Calculated properties

α-cristobalite SiO₂(101) surface with a single-silanol density of 4.9 nm⁻², reaction O-VO(OiPr)2* + H2O → O-V(OH)2(OiPr)2* (addition across a double bond; following O-H* + VO(OiPr)3 → O-VO(OiPr)2* + iPrOH; the grafted V is bonded to one O of the surface), 1.63 nm² cell by RPBE//r2SCAN+rVV10 (remark: not checked against measurements; a higher saddle may lie on the way) => transition-state energy relative to the adsorbed state 1.38 eV, transition state energy with respect to the isolated reactants 1.00 eV, Ea,rev 0.19 eV
HfO₂:Mg (Pca2₁, 3.12% cation-site substitution, 1.56% of O sites vacant for charge balance), (001) film at +2% biaxial strain, one quasi-random Hf31MgO63 cell, uniform polarization reversal through the tetragonal structure by r2SCAN (remark: not checked against measurements; the tetragonal structure is no minimum here, so the path may pass by others) => end-point energy difference of the switching path (final minus initial) at fixed dopant arrangement 8.9 meV per formula unit, ½ΔP on switching, c-axis component 40.4 μC cm⁻²